## Ir2CuPtAl4 (space group C222)
DFT-r2SCAN results
mean Pt–neighbor distance (12 nearest neighbors): 2.714 angstrom

## Ti3Co6NiPt2 (space group C2/m)
DFT-r2SCAN results
remark: doubtful
mean Pt–neighbor distance (12 nearest neighbors): 2.618 angstrom
mean Ni–neighbor distance (12 nearest neighbors): 2.579 angstrom